Simulation summary

[r2SCAN meta-GGA] rhombohedral Cu5Zn12Zr2 (No. 166): rigidity modulus = 62.3 GPa, modulus of elasticity in tension = 160 GPa, Poisson's ratio = 0.28, crystal density = 7.99 g/cm^3, B = 123 GPa, universal elastic anisotropy index = 0.08
[r2SCAN+rVV10] monoclinic InRb2Sb2 (No. 12): solar absorptance of an opaque sample = 67 %, visible light transmission (VLT) through a 10 nm film = 41 %, hyperbolic window width = 0.17 eV, avg. Im ε_inter for λ from 800 to 2500 nm = 3.6
[r2SCAN meta-GGA] orthorhombic In3MgRh (No. 63): interband part of Im ε(ω) at a photon energy of 3 eV = 13, interband part of Im ε(ω) at a photon energy of 5 eV = 4.9
[r2SCAN+rVV10] Ba2Zn2SnAs4 (C2/m): CIE 1976 lightness = 70, redness (a*) = 3, CIE b* = -4, C* (CIELAB color) = 5